DFT results

trigonal InGa3N4 (space group P3m1, No. 156), cadmium at the gallium position (site 3 of 6), 1 out of 18
functional: r²SCAN+D3(BJ)
remark: doubtful: it includes the strain energy of another functional's geometry
ΔE_sub: 3.6 eV

Pd3Zn2O8 (space group C2/m), neutral Zn-on-Pd antisite (site 1 of 2), 26-atom cell
functional: r²SCANh
theoretical widest DOS gap near the Fermi level E_F: 1.330 eV
theoretical electronic gap between occupied and empty levels: 0.000 eV
total spin magnetic moment of the cell: 2 μ_B
highest spin magnetic moment among all atomic sites: 0.246 μ_B

tetragonal LiAgCl2 (space group I-42d, No. 122)
functional: HSE06
theoretical widest DOS gap near the Fermi level E_F: 4.114 eV
theoretical electronic gap between occupied and empty levels: 4.114 eV

tetragonal Cu3SbSe4 (space group I-42m, No. 121), rhenium at the antimony position, 1 out of 4
functional: PBEsol
density of states N(E) averaged over approximately E_F ± 0.4 eV: 0.384 states/eV per atom

(11-20) rhombohedral Be2Zn3Se5 surface (space group R3m, No. 160), slab thickness = 3.8 Å
functional: HSE06
theoretical electronic band gap: 3.9 eV

(11-20) trigonal BeCdSSe surface (space group P3m1, No. 156), slab thickness = 17.1 Å
functional: LDA
remark: doubtful: it includes the strain energy of another functional's geometry
surface energy: 0.1 J/m²

(100) perovskite YRuO3 surface, slab thickness = 11.6 Å
functional: vdW-DF-C09
remark: doubtful
work function φ: 4.4 eV

Li4BaBi2 (space group R-3m), (10-11) surface, 12.4 Å film
functional: HSE06
ionization potential: 3.4 eV

tetragonal Ta8Nb (space group I4/mmm, No. 139), neutral niobium-on-tantalum antisite (next to 8 Ta), supercell of 27 atoms
functional: r²SCAN+rVV10
density of states N(E) averaged over approximately E_F ± 0.4 eV: 1.281 states/eV per atom

(101) tetragonal In2AlTe4 surface (space group I-42m, No. 121), slab thickness = 11.3 Å
functional: PBEsol
surface energy: 0.3 J/m²

AgCu5 (space group Cmmm)
functional: PBEsol
mean atomic volume: 12 Å³/atom

monoclinic Ga4Se3Te3 (space group Cm, No. 8)
functional: PET-OMAD-S (machine-learned potential)
formation enthalpy: -0.4 eV per atom

(10-11) hexagonal YbHg2 surface (space group P6/mmm, No. 191), slab thickness = 10.6 Å
functional: r2SCAN
surface energy: 0.7 J/m²

orthorhombic MgPt7Ge2Bi2 (space group Fmmm, No. 69)
functional: AM05
density of states N(E) averaged over approximately E_F ± 0.4 eV: 0.544 states/eV per atom

(10-10) hexagonal ZrNiGa surface (space group P-62m, No. 189), slab thickness = 11.8 Å
functional: r²SCAN+SOC
remark: doubtful: it includes the strain energy of another functional's geometry
surface energy: 2.3 J/m²

tetragonal YRhNiB2C (space group I-4m2, No. 119), neutral rhodium-on-nickel antisite, supercell of 30 atoms
functional: vdW-DF2
density of states N(E) averaged over approximately E_F ± 0.4 eV: 0.236 states/eV per atom